First-principles data

Formula & Space group & Functional & Density [g/cm³] & Energy above competing phases [meV/atom] & Cohesive energy [eV/atom] & States at Fermi level [per eV per atom] \\
\hline
Ti3PtN & Cmcm & DFT (r2SCAN) & 8.57 & 39 & 6.21 & 0.65 \\